According to GGA-PBE, AlGaInO6Sc [No. 146] (remark: doubtful: it includes the strain energy of another functional's geometry) has a mixing enthalpy with respect to R3 InGaAl2O6 and R3 InGaSc2O6 of 17.17 meV atom⁻¹.